K2AgIrCl6 in P-3m1, +1% uniaxial strain along [1-100] / r²SCAN / energy difference ΔE with respect to the unstrained lattice: 0.203 meV per atom / σ_uniaxial (tensile > 0): 0.231 GPa
tetragonal Ga₄NP₂As in I-42m, tetragonal, [110]–[001] shear strain: +5.4% / LDA / energy difference ΔE with respect to the unstrained lattice: 12.84 meV per atom / shear stress: 4.299 GPa
TlGaSSe in P63mc, +3.6% biaxial strain in the (0001) plane, other dimensions held / rVV10 / energy difference ΔE with respect to the unstrained lattice: 16.51 meV per atom / average of the two in-plane principal stresses (tension taken as positive): 2.469 GPa
Hf3ZrO8 in P-4m2, -0.75% biaxial strain in the (100) plane / r²SCAN / energy difference ΔE with respect to the unstrained lattice: 1.198 meV per atom / average of the two in-plane principal stresses (tension taken as positive): -2.327 GPa
tetragonal PtCoY₂B in P4/mmm, tetragonal, -1.5% (110) biaxial strain / MACE-MPA-0 (machine-learned potential) / energy difference ΔE with respect to the unstrained lattice: 5.441 meV per atom / average of the two in-plane principal stresses (tension taken as positive): -3.165 GPa
monoclinic In₃AuBa₂ in Cm, monoclinic, +3% (001) biaxial strain / CHGNet 0.3.0 (machine-learned potential) / energy difference ΔE with respect to the unstrained lattice: 4.118 meV per atom / average of the two in-plane principal stresses (tension taken as positive): 0.679 GPa
monoclinic ZnNiNa₂O₄ in P2/m, monoclinic, ε_[100] = -2.4%, uniaxial / HSE / energy difference ΔE with respect to the unstrained lattice: 3.954 meV per atom / σ_uniaxial (tensile > 0): -5.330 GPa
trigonal GaBNP in P3m1, trigonal, -3% (10-10) biaxial strain / rev-vdW-DF2 / energy difference ΔE with respect to the unstrained lattice: 29.61 meV per atom / average of the two in-plane principal stresses (tension taken as positive): -13.75 GPa
orthorhombic Si₇C in Amm2, orthorhombic, [100]–[001] shear strain: +2.25% / MACE-MPA-0 (machine-learned potential) / energy difference ΔE with respect to the unstrained lattice: 1.665 meV per atom / shear stress: 1.335 GPa
monoclinic In₂ScGaN₄ in Cm, monoclinic, +2% (100) biaxial strain / MACE-MPA-0 (machine-learned potential) / energy difference ΔE with respect to the unstrained lattice: 10.23 meV per atom / average of the two in-plane principal stresses (tension taken as positive): 6.646 GPa
cubic gold in Fm-3m, cubic, -1.5% (111) biaxial strain / LDA (remark: doubtful) / energy difference ΔE with respect to the unstrained lattice: 4.381 meV per atom
monoclinic Mo₅Ta in P2/m, monoclinic, ε_[100] = -1%, uniaxial / CHGNet 0.3.0 (machine-learned potential) / energy difference ΔE with respect to the unstrained lattice: 0.501 meV per atom / σ_uniaxial (tensile > 0): -0.938 GPa
orthorhombic Zn₄MgSeTe₄ in Imm2, orthorhombic, ε_[001] = +2.4%, uniaxial / MACE-MPA-0 (machine-learned potential) / energy difference ΔE with respect to the unstrained lattice: 1.698 meV per atom / σ_uniaxial (tensile > 0): 0.798 GPa
monoclinic Zn₄MgSe₃Te₂ in Cm, monoclinic, -1% (001) biaxial strain / PET-MAD-S 1.6 (machine-learned potential) / energy difference ΔE with respect to the unstrained lattice: 1.472 meV per atom / average of the two in-plane principal stresses (tension taken as positive): -0.873 GPa
huanzalaite (magnesium wolframate), -2% (001) biaxial strain / PET-OMAD-S (machine-learned potential) / energy difference ΔE with respect to the unstrained lattice: 7.194 meV per atom / average of the two in-plane principal stresses (tension taken as positive): -5.482 GPa
trigonal ordered Sn₀.₂₅Si₀.₇₅ in P3m1, trigonal, +1.5% (0001) biaxial strain / r²SCAN / energy difference ΔE with respect to the unstrained lattice: 6.012 meV per atom / average of the two in-plane principal stresses (tension taken as positive): 2.651 GPa
tetragonal ordered Si₁.₅Ge₀.₅C in I-4m2, tetragonal, ε_biax = +3% in the (100) plane, all other strains zero / PET-MAD-S 1.6 (machine-learned potential) / energy difference ΔE with respect to the unstrained lattice: 27.20 meV per atom / average of the two in-plane principal stresses (tension taken as positive): 10.29 GPa
tetragonal TlMgRbF₄ in I4mm, tetragonal, +1.2% (001) biaxial strain / LDA / energy difference ΔE with respect to the unstrained lattice: 1.210 meV per atom / average of the two in-plane principal stresses (tension taken as positive): 1.387 GPa
cubic strontium metasilicate in Pm-3m, cubic, ε_[110] = +1.5%, uniaxial / r²SCAN / energy difference ΔE with respect to the unstrained lattice: 2.681 meV per atom / σ_uniaxial (tensile > 0): 5.870 GPa
LaHS2 in P21/m, -1% uniaxial strain along [100] / GGA-PBEsol / energy difference ΔE with respect to the unstrained lattice: 0.440 meV per atom / σ_uniaxial (tensile > 0): -0.655 GPa
orthorhombic Al₃P₂As in Imm2, orthorhombic, ε_biax = +1.5% in the (100) plane, all other strains zero / GFN1-xTB (tight binding) / energy difference ΔE with respect to the unstrained lattice: 4.789 meV per atom / average of the two in-plane principal stresses (tension taken as positive): 2.285 GPa
antiperovskite Sr3PbO in Pm-3m, +2% biaxial strain in the (110) plane, other dimensions held / r2SCAN+rVV10 / energy difference ΔE with respect to the unstrained lattice: 7.939 meV per atom / average of the two in-plane principal stresses (tension taken as positive): 2.250 GPa
rhombohedral SrRaSTe in R3m, rhombohedral, ε_[0001] = +3%, uniaxial / r²SCAN / energy difference ΔE with respect to the unstrained lattice: 4.713 meV per atom / σ_uniaxial (tensile > 0): 1.411 GPa
rhombohedral PtPdH₆ in R-3, rhombohedral, +1.6% (10-10) biaxial strain / SevenNet-l3i5 (machine-learned potential) / energy difference ΔE with respect to the unstrained lattice: 0.630 meV per atom / average of the two in-plane principal stresses (tension taken as positive): 0.780 GPa